Calculated properties

At the GGA-PBEsol level, V<sub>2</sub>SbS (space group R3m) shows a θ<sub>D</sub> from elastic constants of 337.6 K. According to GGA-PBEsol, CaCd<sub>2</sub>ZnO<sub>4</sub> (calcium cadmium zinc oxide) (space group Imma) has a θ<sub>D</sub> from elastic constants of 304.1 K. At the GGA-PBEsol level, Mg<sub>2</sub>VAs<sub>3</sub> (magnesium vanadium arsenide) (space group Cmc2<sub>1</sub>) shows a θ<sub>D</sub> from elastic constants of 160.3 K. According to GGA-PBEsol, intermetallic AuCu<sub>2</sub>Zn (space group P4/mmm) has a θ<sub>D</sub> from elastic constants of 272.6 K. According to GGA-PBEsol, ordered LuAl<sub>0.5</sub>In<sub>0.5</sub>O<sub>3</sub> (space group P2<sub>1</sub>/c) has a θ<sub>D</sub> from elastic constants of 452.5 K. According to GGA-PBEsol, KLiZnO2 (space group P3m1) has a θ<sub>D</sub> from elastic constants of 487.1 K. According to PET-OMat-S (machine-learned potential), ordered In<sub>0.8</sub>Ga<sub>0.2</sub>P<sub>0.6</sub>Sb<sub>0.4</sub> (space group Imm2) has a θ<sub>D</sub> from elastic constants of 247.2 K. According to HSE06 hybrid DFT, intermetallic NiAuAl<sub>2</sub> (space group P3m1) has a θ<sub>D</sub> from elastic constants of 265.0 K.